DFT results

HSE06 hybrid DFT gives the point defect Br_Te in kotulskite (PdTe) (P63/mmc, No. 194) (1 in 24) (remark: doubtful) a D(E) averaged from about 0.4 eV below to about 0.4 eV above E_F of 0.361 states/eV per atom. OFR2 gives D022 VAl3 a D(E) averaged from about 0.4 eV below to about 0.4 eV above E_F of 0.271 states/eV per atom. HSE12s gives Fe5Pt6Ni (Cmmm, No. 65) a D(E) averaged from about 0.4 eV below to about 0.4 eV above E_F of 0.271 states/eV per atom, a spin polarization near E_F of -31.29 % and a largest on-site spin moment of 3.836 Bohr magnetons. r2SCAN meta-GGA gives Co3AgCu3 (Cm, No. 8) a D(E) averaged from about 0.4 eV below to about 0.4 eV above E_F of 0.545 states/eV per atom, a spin polarization near E_F of -55.49 % and a largest on-site spin moment of 2.008 Bohr magnetons. r2SCAN meta-GGA gives the point defect La_Ba in BaMg2AgGa (I4mm, No. 107) (1 in 5) a D(E) averaged from about 0.4 eV below to about 0.4 eV above E_F of 0.642 states/eV per atom. DFT-LDA predicts that VMo2CrN4 (P3m1, No. 156) has a D(E) averaged from about 0.4 eV below to about 0.4 eV above E_F of 0.437 states/eV per atom. mBEEF predicts that Pd7SnP2Te2 (I4/mmm, No. 139) has a D(E) averaged from about 0.4 eV below to about 0.4 eV above E_F of 0.373 states/eV per atom. WC gives the point defect Ge_Bi (12-fold site) in In5Sn2Bi5 (C2/m, No. 12) (1 in 15) a D(E) averaged from about 0.4 eV below to about 0.4 eV above E_F of 0.510 states/eV per atom. HSE06 hybrid DFT predicts that a neutral Ba vacancy in Ba2PdAu6Si (R-3m) (30-atom cell) has a D(E) averaged from about 0.4 eV below to about 0.4 eV above E_F of 0.297 states/eV per atom. r2SCAN+SOC predicts that the point defect Li_Mg in Mg2Rh (I4/mcm, No. 140) (1 in 16) has a D(E) averaged from about 0.4 eV below to about 0.4 eV above E_F of 0.422 states/eV per atom. DFT-LDA predicts that Rh substituting for Ti in Ti2AlC MAX phase (P63/mmc) (1 in 16) has a D(E) averaged from about 0.4 eV below to about 0.4 eV above E_F of 0.489 states/eV per atom. HSE06 hybrid DFT gives HfTaSi (Ima2) a D(E) averaged from about 0.4 eV below to about 0.4 eV above E_F of 0.402 states/eV per atom. DFT-LDA gives the point defect Y_Zr in ZrTe2 (P63mc, No. 186) (12.5% Y) a D(E) averaged from about 0.4 eV below to about 0.4 eV above E_F of 0.294 states/eV per atom. GGA-PBEsol gives Ba2CaRuO6 (I4/m, No. 87) (remark: not the ground state) a D(E) averaged from about 0.4 eV below to about 0.4 eV above E_F of 0.414 states/eV per atom, a spin polarization near E_F of 58.04 % and a largest on-site spin moment of 1.000 Bohr magnetons. SOGGA11 gives MoWRe2S4Te4 (Cm) a D(E) averaged from about 0.4 eV below to about 0.4 eV above E_F of 0.214 states/eV per atom. HSE06 hybrid DFT predicts that the point defect V_Rh^{×} (site 1 of 3) in La2HfRh4Ge3 (P-4m2, No. 115) (30-atom cell) has a D(E) averaged from about 0.4 eV below to about 0.4 eV above E_F of 0.431 states/eV per atom. GGA-PBEsol predicts that the point defect N_i^{×} in Zr3Rh2AuAl3 (P-62m, No. 189) (27-atom cell) (remark: doubtful: the average over energy may be far from the value at the Fermi level itself, and can even change the other way) has a D(E) averaged from about 0.4 eV below to about 0.4 eV above E_F of 0.426 states/eV per atom. r2SCAN+rVV10 gives the point defect Ni_Pd in Pd3In7 (Im-3m, No. 229) (1 in 12) a D(E) averaged from about 0.4 eV below to about 0.4 eV above E_F of 0.218 states/eV per atom. OFR2 predicts that a neutral Sc-on-Cu antisite in ScCu2Al3 (P6/mmm) (36-atom cell) has a D(E) averaged from about 0.4 eV below to about 0.4 eV above E_F of 0.403 states/eV per atom. DFT-LDA predicts that the point defect Ag_Pt in Sc3Ru2Pt (P-3m1, No. 164) (1 in 6) has a D(E) averaged from about 0.4 eV below to about 0.4 eV above E_F of 0.424 states/eV per atom. r2SCAN+rVV10 predicts that L12 Fe3Ga (Pm-3m) has a D(E) averaged from about 0.4 eV below to about 0.4 eV above E_F of 0.439 states/eV per atom, a spin polarization near E_F of -45.80 % and a largest on-site spin moment of 2.578 Bohr magnetons. As measured, Fe3Ga (Fm-3m) has an ordered moment of 1.5 μB (for Fe, 298 K, site A). mBEEF gives P substituting for Se (site 4 of 4) in HfZr2TaSe8 (C2/m) (1 in 16) a D(E) averaged from about 0.4 eV below to about 0.4 eV above E_F of 0.306 states/eV per atom. r2SCAN meta-GGA predicts that Li substituting for Cu in SrCuGe (P-6m2) (1 in 8) has a D(E) averaged from about 0.4 eV below to about 0.4 eV above E_F of 0.540 states/eV per atom. HSE06 hybrid DFT predicts that the point defect V_Al^{×} in NbAlC (P4/nmm, No. 129) (48-atom cell) has a D(E) averaged from about 0.4 eV below to about 0.4 eV above E_F of 0.364 states/eV per atom.